Relaxed structures from a DFT study of randomly placed Ar atoms on Si sites in TiSi2 (Fddd); 6.2 per 100 lattice sites, or 9% of the Si sites

They can include metastable forms, forms that only their symmetry keeps from distorting, and reference structures, such as a clean host or a free molecule. Many lattices were held, and may come from another functional. Learned potentials proposed many of the starting structures, and made any amorphous part.

A periodic cell (13 Ar, 127 Si and 70 Ti atoms), relaxed in PBEsol with the lattice free:
210
Lattice="-4.8687 -12.4427 4.3348 4.8223 4.1544 12.9719 -12.1596 8.3007 4.3659" pbc="T T T"
Si -1.207 -0.644 2.053
Si -3.672 0.7 2.115
Si -1.222 -3.45 2.194
Ti -3.665 -2.065 2.159
Si -2.149 -1.515 4.036
Si -2.547 1.368 4.247
Si -4.841 2.837 4.196
Si -4.881 -11.042 4.328
Ti -4.913 -8.282 4.27
Si -2.498 -6.978 4.332
Si -4.809 -5.491 4.298
Ti -7.172 -4.128 4.322
Ti -2.451 -4.125 4.328
Si -4.849 -2.84 4.297
Si -7.208 -1.253 4.252
Ti -4.91 0.03 4.252
Ti -0.061 0.002 4.262
Si -7.283 1.471 4.323
Ti -7.326 4.162 4.271
Si -9.854 5.562 4.275
Si -9.782 2.871 4.357
Ar -3.651 -0.781 6.219
Si -8.447 -0.46 6.333
Si -1.307 0.837 6.301
Si -8.799 4.848 6.291
Ti -6.044 -2.042 6.427
Si -11.015 0.682 6.447
Si -6.115 0.745 6.405
Ti -6.152 -10.396 6.467
Si -8.51 -9.054 6.466
Si -10.931 -7.61 6.501
Si -6.087 -7.594 6.466
Ti -3.61 -6.191 6.497
Si -5.91 -5.036 6.45
Si -1.247 -4.867 6.486
Si -3.638 -3.567 6.482
Ti -11.08 -2.026 6.514
Ti -1.247 -2.039 6.477
Si -13.466 -0.681 6.462
Si 1.081 -0.727 6.524
Ti -13.414 2.073 6.547
Ti -8.573 2.14 6.493
Ti 1.082 2.064 6.547
Ti -3.637 2.234 6.462
Si -11.023 3.404 6.527
Si -3.524 4.96 6.504
Ti -10.975 6.218 6.527
Ti -8.414 -6.289 6.554
Si -1.224 3.484 6.592
Si -8.613 7.503 6.619
Ar -3.545 -9.11 6.681
Si -7.967 -3.718 6.751
Si -11.361 -4.649 6.865
Ar -6.143 3.58 6.89
Si -9.146 -1.736 8.192
Si -12.574 -2.605 8.415
Si -14.694 -1.27 8.477
Ti -7.195 -0.053 8.512
Si -10.002 1.389 8.504
Ti -7.292 -8.302 8.643
Si -7.15 -5.561 8.612
Ti -9.554 -4.222 8.578
Ti -4.794 -4.167 8.648
Si -2.474 -2.781 8.635
Ti -12.278 0.041 8.582
Si -4.76 1.297 8.62
Ti -2.445 -8.261 8.685
Si -9.743 -6.978 8.676
Si -4.829 -6.98 8.654
Si -2.441 -5.437 8.652
Ti -14.655 -4.099 8.713
Si -6.955 -2.798 8.728
Si -0.058 -1.577 8.677
Si -4.767 -1.339 8.707
Ti -2.39 0.024 8.712
Si -12.245 2.855 8.676
Si -2.42 2.891 8.676
Ti -9.812 4.137 8.716
Ti 0.024 4.284 8.686
Si -12.137 5.462 8.722
Si -2.328 5.516 8.674
Si -12.381 -5.677 8.757
Ar -0.036 1.202 8.778
Ti -4.63 4.192 8.775
Ar -7.277 5.352 8.811
Si -9.859 7.018 8.76
Si -5.17 -9.807 8.871
Si 2.322 2.896 8.873
Si -7.87 2.348 9.053
Ar -10.817 -1.053 10.325
Ar -10.891 -3.7 10.521
Si -5.933 -0.744 10.634
Ar -6.232 7.304 10.637
Ti -10.897 -6.12 10.711
Si -8.249 -4.884 10.703
Ti -8.324 -2.162 10.656
Si -3.691 -7.475 10.807
Ti -6.011 -6.214 10.822
Ti -1.242 -6.115 10.789
Si -3.622 -4.857 10.829
Si -15.875 -3.58 10.843
Si -1.243 -3.38 10.802
Ti -13.617 -2.098 10.827
Ti 1.171 -2.042 10.85
Si -1.22 -0.751 10.849
Si -3.578 0.723 10.828
Ti -5.993 1.991 10.821
Ti -1.205 2.055 10.845
Ti -11.023 2.232 10.835
Si -3.482 3.349 10.847
Si -1.195 4.895 10.845
Ti -3.636 6.194 10.797
Si -5.965 -3.392 10.908
Ti -3.626 -2.066 10.856
Si -13.295 0.825 10.859
Si 1.139 3.459 10.871
Si -11.009 4.931 10.891
Si -8.699 8.932 10.896
Si -8.609 3.557 10.993
Ti -8.713 6.269 10.99
Si 1.419 0.647 11.094
Si -5.686 4.48 11.121
Ar -8.814 0.417 11.238
Si -9.472 -5.489 12.705
Si -11.987 -1.493 12.843
Ti -4.867 0.098 12.924
Si -2.434 -6.908 12.973
Si -4.852 -5.418 12.984
Si -0.097 -5.414 12.966
Ti -7.289 -4.156 12.99
Ti -2.475 -4.07 12.988
Si -4.812 -2.769 13.046
Si -0.057 -2.746 12.987
Si -2.418 -1.323 12.96
Ar -7.383 -1.201 13.047
Ti -0.031 0.033 13.013
Si -12.171 1.316 12.999
Si -2.41 1.374 13
Si -0.021 2.807 12.986
Si -4.786 2.877 12.977
Ti -12.196 4.118 13.023
Ti -2.436 4.195 13.001
Ti 2.375 4.181 12.964
Si -0.024 5.51 12.962
Si -2.458 6.975 12.964
Ti -4.898 8.344 13.035
Si -7.366 9.572 13.012
Ti -12.346 -3.982 13.084
Si -9.818 -2.863 13.136
Si -14.711 -2.805 13.098
Si 2.455 1.446 13.079
Si -9.798 2.814 13.063
Ti -7.311 4.262 13.063
Si -9.812 5.485 13.089
Si -4.832 5.623 13.083
Ti -9.789 8.291 13.062
Si -7.054 1.72 13.194
Si -7.47 6.923 13.203
Ti -9.904 -0.038 13.364
Si -3.538 -0.612 14.991
Ti -3.692 -6.209 15.136
Si -6.1 -4.882 15.133
Si -1.296 -4.856 15.119
Si 1.126 -3.396 15.102
Si 1.179 -0.687 15.14
Si -6.126 0.705 15.126
Si -1.221 0.765 15.14
Ti -3.662 2.095 15.122
Si -1.237 3.464 15.091
Ti -1.255 6.225 15.087
Si -3.702 7.581 15.143
Si -1.299 -7.528 15.173
Si -8.548 -3.384 15.172
Si -3.705 -3.375 15.19
Ti -6.153 -2.028 15.172
Ti -1.257 -2.041 15.158
Ar -13.354 -0.759 15.177
Ti -8.586 2.065 15.187
Si -6.08 3.399 15.175
Si -11.007 3.5 15.194
Si -8.568 4.875 15.199
Si -3.66 4.893 15.159
Ti -6.125 6.216 15.221
Si -6.171 8.997 15.165
Ti -8.545 10.363 15.232
Ti -11.017 -1.94 15.27
Si -11.006 0.903 15.311
Si -8.55 7.562 15.253
Si -8.749 -0.634 15.502
Si -2.489 -5.487 17.276
Ti -4.915 -4.208 17.306
Si -7.409 -2.851 17.329
Si -2.448 -2.818 17.311
Si -9.808 1.469 17.348
Si -7.424 2.88 17.32
Ti -9.803 4.208 17.319
Ti -4.941 4.305 17.273
Si -7.394 5.556 17.336
Ti -12.245 0.038 17.41
Ti -7.407 0.034 17.405
Si -9.793 6.97 17.38
Ti -7.365 8.33 17.36
Si -7.353 11.115 17.352
Si -9.89 -1.364 17.467
Ar -5.017 -1.246 17.472
Ar -4.801 1.393 17.621
Si -8.791 0.692 19.409
Ti -11.089 2.098 19.425
Ti -8.581 -2.076 19.49
Si -11.072 -0.691 19.546

A periodic cell (13 Ar, 127 Si and 70 Ti atoms), relaxed in PBEsol with the lattice free:
210
Lattice="-12.1126 -4.178 -0.0197 2.4227 -12.4941 8.6346 -2.3934 8.3328 12.9485" pbc="T T T"
Ti -10.867 -6.223 2.09
Si -8.469 -4.877 2.146
Si -6.067 -3.393 2.068
Ti -8.488 -2.074 2.129
Ti -3.636 -2.037 2.093
Si -1.132 -0.632 2.128
Si -1.11 -3.563 2.233
Si -10.816 -3.472 2.208
Si -6.212 -0.688 2.28
Si -4.999 -2.682 4.128
Si -2.351 -1.37 4.132
Si 0.008 -2.689 4.202
Ti -9.704 -8.341 4.281
Ar -2.5 -7.069 4.288
Si -7.219 -6.765 4.279
Si -9.664 -5.54 4.252
Si 0.074 -5.496 4.261
Ti -12.079 -4.166 4.287
Ti -7.268 -4.119 4.286
Ti -2.433 -4.047 4.302
Si -9.694 -2.825 4.302
Si -7.358 -1.371 4.283
Si -12.057 -1.297 4.315
Ti -4.856 0.006 4.286
Si -2.404 1.414 4.307
Ti -4.789 -8.274 4.359
Si -4.858 -5.264 4.36
Si -3.179 -0.312 6.116
Si -11.197 -7.764 6.188
Si -6.425 0.513 6.185
Si -3.491 -9.047 6.324
Si -8.482 -11.753 6.443
Ti -8.461 -6.307 6.4
Si -1.206 -5.164 6.432
Si -10.821 -4.96 6.387
Ti -6.257 -2.126 6.403
Ti -1.165 -2.012 6.365
Ti -3.565 2.183 6.436
Ti -10.905 -10.413 6.466
Ti -6.075 -10.43 6.473
Ti -1.25 -10.306 6.455
Si 1.255 -8.875 6.502
Si -6.07 -7.567 6.483
Ti -3.649 -6.378 6.524
Si -6.106 -4.942 6.49
Si -8.514 -3.49 6.451
Ar -3.386 -3.268 6.469
Ti -10.895 -2.172 6.472
Si -8.54 -0.938 6.464
Si -1.051 0.833 6.47
Si -1.232 3.432 6.478
Ar -10.814 0.846 6.62
Si -8.714 -8.958 6.725
Si -1.051 -7.65 6.655
Ar -4.62 -1.725 8.284
Si -12.093 -5.168 8.426
Ar -2.26 -13.781 8.458
Ti -2.316 0.038 8.517
Ar -4.957 1.042 8.519
Si -7.23 -13.858 8.613
Ti -9.66 -12.555 8.618
Ti -4.897 -12.571 8.617
Si -7.374 -11.284 8.601
Si -2.364 -10.962 8.639
Ar -5.044 -9.655 8.59
Si 0.072 -9.712 8.621
Si -7.337 -5.575 8.618
Ti -0.021 -4.282 8.621
Ti -9.719 -4.09 8.631
Si -7.351 -2.89 8.617
Si -9.73 -1.365 8.647
Ti -12.143 -0.013 8.624
Ti -7.352 -0.048 8.601
Si -2.412 2.868 8.607
Ti -4.808 4.272 8.598
Ti 0.056 -12.438 8.654
Si -9.73 -9.919 8.687
Ti -7.224 -8.407 8.705
Ti -2.367 -8.295 8.671
Ar -10.033 -7.093 8.675
Si 0.028 -7.004 8.682
Si -4.855 -6.897 8.66
Si -2.472 -5.529 8.667
Ti -4.979 -4.308 8.682
Si -12.117 -2.755 8.684
Si -7.172 3.078 8.685
Si -9.487 -15.25 8.848
Si -1.816 -2.52 8.892
Si -9.274 1.605 8.926
Si -3.652 3.312 10.736
Si -8.453 -13.23 10.782
Si -6.075 -11.757 10.778
Si -1.191 -11.761 10.785
Ti -8.441 -10.376 10.782
Ti -3.606 -10.443 10.786
Ti 1.237 -10.405 10.844
Si -10.907 -9.155 10.826
Si -1.197 -9.07 10.787
Si 1.214 -7.665 10.769
Si -3.644 -7.643 10.795
Ti -6.063 -6.27 10.793
Ti -1.206 -6.298 10.78
Si -8.512 -4.957 10.775
Si -3.651 -4.892 10.78
Si -6.076 -3.44 10.768
Si -10.811 -3.299 10.843
Ti -8.508 -2.121 10.756
Si -6.045 -0.808 10.773
Si -10.906 -0.687 10.767
Si -13.316 0.708 10.765
Ti -6.026 1.921 10.802
Ti -10.874 2.042 10.795
Ti -1.225 2.187 10.793
Si -8.545 3.369 10.821
Ti -3.573 6.171 10.766
Ti -10.883 -6.276 10.877
Si -1.148 -3.7 10.87
Ti -3.647 -2.124 10.887
Si -8.424 0.536 10.872
Si -8.408 -7.604 10.951
Si -3.504 0.694 10.961
Ar -6.074 5.131 11.016
Si -6.191 -8.988 11.059
Ar -0.991 -0.797 11.091
Si -7.102 -1.493 12.724
Si -9.801 -11.135 12.775
Ti -7.292 -12.471 12.935
Si -4.941 -11.008 12.868
Si -2.431 -9.703 12.934
Ti -0.003 -8.341 12.937
Si -2.417 -7.006 12.927
Si -4.848 -5.56 12.921
Ti -7.281 -4.185 12.935
Ti -2.443 -4.171 12.949
Si -12.104 -1.385 12.913
Ti -9.707 -0.05 12.947
Si -12.109 1.314 12.907
Si -7.339 1.307 12.896
Si -4.841 2.754 12.936
Ti -2.4 4.129 12.919
Ti -12.073 4.156 12.926
Si -9.7 5.456 12.896
Si -2.313 7.143 12.874
Ti -9.705 -8.379 12.99
Ti -4.821 -8.329 13.001
Si -7.26 -6.957 12.983
Si -9.679 -5.537 12.971
Si -0.039 -5.548 12.952
Ti -12.043 -4.153 13.039
Si -4.886 -2.913 12.966
Si 0.029 -2.879 13.031
Si -9.651 -2.846 12.967
Ti -4.856 -0.06 12.962
Si -2.371 1.352 13.006
Si -9.716 2.763 12.954
Ti -7.322 3.977 12.972
Si -7.317 -9.703 13.052
Si -2.658 -1.524 13.209
Si -4.356 5.726 13.223
Si -6.12 0.852 14.888
Ti -3.623 -6.251 15.04
Ti -10.991 -2.16 15.024
Ti -10.902 -10.386 15.076
Si -3.56 -9.039 15.093
Si -8.477 -8.859 15.129
Si -10.89 -7.608 15.12
Si -6.056 -7.609 15.074
Si -1.183 -7.543 15.072
Ti -8.492 -6.259 15.113
Si -10.887 -4.971 15.118
Si -6.081 -4.932 15.073
Si -1.202 -4.862 15.09
Si -8.505 -3.651 15.109
Si -3.678 -3.503 15.097
Ti -6.091 -2.103 15.079
Ar -8.437 -0.827 15.052
Si -13.269 -0.726 15.055
Si -1.244 0.674 15.123
Si -10.941 0.809 15.067
Ti -3.633 2.074 15.094
Ti -8.407 2.215 15.091
Si -5.981 3.49 15.09
Ti -5.983 -10.358 15.164
Ti -1.213 -2.112 15.164
Si -3.692 -0.704 15.192
Si -4.943 -6.905 17.08
Si -9.633 -9.703 17.24
Ti -7.237 -8.323 17.249
Si 0.038 -6.993 17.237
Si -2.336 -5.586 17.166
Si -12.053 -5.485 17.229
Si -7.293 -5.536 17.228
Ti -4.908 -4.235 17.227
Ti 0.049 -4.207 17.236
Si -12.157 -2.924 17.225
Si -2.584 -2.82 17.179
Si -4.874 -1.585 17.218
Si -9.679 -7.035 17.265
Ti -9.69 -4.283 17.267
Si -7.239 -2.915 17.275
Ar -9.715 -1.264 17.341
Ti -2.33 -0.113 17.296
Si -3.224 -4.473 19.053
Ti -6.149 -6.272 19.336
Ar -0.76 -3.242 19.33
Si -10.739 -9.233 19.361
Si -8.465 -7.617 19.398
Ti -10.829 -6.232 19.409
Si -8.45 -4.929 19.4
Si -6.037 -3.417 19.431

A periodic cell (13 Ar, 127 Si and 70 Ti atoms), relaxed in PBEsol with the lattice free:
210
Lattice="-12.1687 0.0401 -4.3246 -2.3916 -12.4534 8.6477 -2.461 8.3168 12.9731" pbc="T T T"
Si -11.118 0.814 -2.157
Ti -11.015 -2.075 -2.092
Si -8.999 -0.559 -1.885
Ti -9.712 -4.187 0.041
Si -12.192 -2.816 -0.008
Si -7.247 -2.82 0.046
Si -4.828 -1.421 -0.01
Ti -12.22 0.02 0.013
Ti -2.398 -0.044 0.004
Si -9.816 1.401 -0.018
Si -9.836 -1.496 0.108
Ti -7.447 -0.179 0.079
Si -13.397 -7.703 2.132
Ar -13.248 -4.854 2.093
Si -6.037 -3.468 2.145
Ti -3.609 -2.118 2.135
Ti -13.361 -1.966 2.123
Ti -8.461 -2.048 2.135
Si -10.914 -0.563 2.096
Si -5.99 -0.625 2.059
Si -8.516 0.781 2.142
Ti -10.874 -6.189 2.15
Si -8.442 -4.856 2.174
Si -10.798 -3.327 2.184
Si -1.21 -0.783 2.168
Si -13.392 0.773 2.166
Ti -10.995 2.136 2.169
Ti -6.077 2.101 2.178
Si -13.412 3.494 2.204
Si -3.535 0.547 2.289
Si -11.824 -1.494 4.096
Si -7.051 -1.438 4.073
Si -4.818 -2.812 4.228
Si -4.811 2.757 4.247
Ti -9.804 -8.173 4.31
Si -7.309 -6.986 4.328
Si -12.103 -6.889 4.35
Si -4.837 -5.529 4.283
Si -9.656 -5.442 4.312
Ti -2.42 -4.189 4.269
Ti -11.906 -4.109 4.343
Ti -7.233 -4.14 4.318
Si -9.595 -2.853 4.296
Si -2.433 -1.373 4.3
Ti -4.894 -0.004 4.311
Ti -9.785 0.099 4.28
Si -12.262 1.427 4.306
Si -7.331 1.416 4.297
Ti -12.195 4.227 4.345
Ti -7.346 4.19 4.33
Si -12.369 -9.42 4.387
Si -2.441 1.363 4.367
Si -9.819 2.841 4.366
Si -8.222 -8.508 6.245
Ar -13.647 -3.916 6.281
Si -3.768 -3.462 6.322
Ti -6.024 -2.1 6.344
Ar -13.497 -1.046 6.288
Ar -8.696 -0.74 6.311
Si -5.89 3.52 6.255
Ti -11.146 -10.367 6.376
Si -5.993 -7.607 6.375
Ti -3.723 -6.286 6.366
Si -3.644 -0.681 6.42
Si -6.103 0.814 6.449
Ti -8.577 2.164 6.443
Si -13.483 4.967 6.411
Ti -5.924 -10.358 6.523
Si -13.431 -9.099 6.536
Si -3.587 -9.109 6.461
Si -10.847 -7.586 6.548
Ti -8.502 -6.079 6.502
Si -10.84 -4.856 6.51
Si -6.076 -4.865 6.478
Si -8.456 -3.517 6.468
Ti -10.793 -2.084 6.489
Si -11.123 0.899 6.454
Ti -3.692 2.094 6.499
Ti -13.402 2.283 6.499
Si -10.956 3.487 6.515
Si -8.567 4.988 6.535
Ti -13.148 -6.347 6.679
Ar -8.675 -11.472 6.892
Si -2.843 -2.419 8.313
Si -5.145 -6.828 8.419
Si -4.973 -1.205 8.442
Si -7.361 -2.553 8.508
Ar -11.556 5.975 8.526
Si -2.459 -11.138 8.638
Si -4.711 -9.418 8.644
Ti -2.4 -8.335 8.609
Ti -12.2 -8.202 8.642
Ti -7.252 -8.225 8.646
Si -9.73 -6.718 8.643
Si -7.334 -5.416 8.628
Ar -2.626 -5.324 8.593
Ti -4.945 -4.017 8.624
Ti -7.337 0.028 8.595
Ti -2.507 0.104 8.609
Si -9.807 1.217 8.595
Ar -7.378 2.817 8.582
Si -2.466 2.852 8.642
Ti -14.634 4.174 8.63
Ti -4.839 4.169 8.627
Ar -9.502 -9.572 8.668
Si -14.67 -9.544 8.663
Si -12.09 -5.361 8.701
Ti -14.547 -4.09 8.713
Ti -9.681 -4.036 8.663
Si -12.132 -2.733 8.714
Ti -12.156 0.013 8.689
Si -4.865 1.286 8.724
Si -14.5 1.353 8.65
Si -12.14 2.807 8.663
Ti -9.625 3.995 8.716
Si -7.206 5.494 8.66
Si -2.438 5.513 8.651
Si -14.611 6.949 8.67
Si -14.412 -6.791 8.865
Si -14.653 -1.32 8.867
Si -9.868 -1.342 8.868
Si -6.68 -10.81 8.987
Si -6.628 -3.661 10.453
Ar -3.375 -7.085 10.601
Si -13.258 3.589 10.696
Ti -3.659 -10.425 10.825
Si -6.003 -8.939 10.839
Si -8.506 -7.529 10.82
Ti -10.929 -6.215 10.801
Ti -6.152 -6.198 10.806
Si -8.654 -4.944 10.841
Si -13.367 -4.823 10.826
Si -10.967 -3.394 10.796
Ti -3.727 -1.866 10.779
Si -13.347 0.737 10.842
Si -8.504 0.763 10.804
Si -3.592 0.93 10.846
Ti -10.898 2.062 10.808
Si -3.663 3.485 10.8
Si -6.023 4.85 10.825
Ti -3.681 6.228 10.809
Si -6.065 7.541 10.798
Si -13.377 -7.564 10.871
Ti -13.364 -2.054 10.907
Ti -8.559 -2.062 10.87
Si -10.981 -0.686 10.898
Ti -6.058 2.133 10.874
Ti -8.406 5.994 10.878
Si -11.113 -8.953 10.976
Si -10.834 4.81 10.995
Ar -5.962 -0.873 11.071
Si -8.615 3.361 11.079
Si -4.477 -4.229 11.272
Si -14.319 2.686 12.674
Si -12.12 -6.899 12.916
Si -14.611 -5.464 12.914
Ti -12.143 -4.138 12.926
Ti -7.236 -4.13 12.889
Ti -4.869 -8.326 13.035
Si -7.296 -6.979 12.98
Si -9.722 -5.514 12.981
Si -9.784 -2.838 12.952
Si -14.593 -2.725 13.003
Si -12.159 -1.358 13.015
Ti -14.564 0.042 12.999
Ti -9.702 -0.003 13.004
Ti -4.774 0.039 13.044
Si -12.074 1.32 13
Si -7.274 1.373 13.017
Si -4.846 2.831 12.979
Ti -7.267 4.153 13.01
Si -4.835 5.491 12.976
Si -4.913 -5.68 13.074
Si -4.747 -2.703 13.142
Si -9.757 2.739 13.068
Si -7.575 -1.478 13.258
Ti -13.377 -6.209 14.904
Si -10.913 -4.885 15.003
Si -13.428 -3.602 15.021
Si -8.429 -3.425 15.034
Ti -8.446 -6.229 15.137
Si -15.836 -4.882 15.119
Si -6.04 -4.819 15.111
Ti -10.922 -2.089 15.098
Si -13.337 -0.59 15.072
Si -6.091 0.696 15.131
Ti -3.635 2.054 15.078
Si -6.065 3.404 15.121
Si -3.658 4.837 15.116
Si -6.018 -7.537 15.151
Ti -3.633 -6.207 15.155
Si -3.596 -3.454 15.172
Ti -15.801 -2.062 15.16
Ti -6.031 -2.061 15.174
Si -3.639 -0.69 15.22
Si -10.893 0.676 15.185
Ti -8.505 2.058 15.164
Si -8.588 -0.68 15.256
Si -12.887 -2.294 16.873
Ti -9.421 -4.411 17.088
Si -7.15 -5.541 17.271
Ti -4.828 -4.154 17.294
Ti -14.74 -4.001 17.303
Si -7.179 -2.848 17.31
Si -4.821 -1.362 17.328
Ti -7.217 0.002 17.287
Si -4.846 1.349 17.262
Ar -10.071 -2.224 17.475
Ar -11.707 -4.904 17.817
Si -6.036 -3.44 19.466
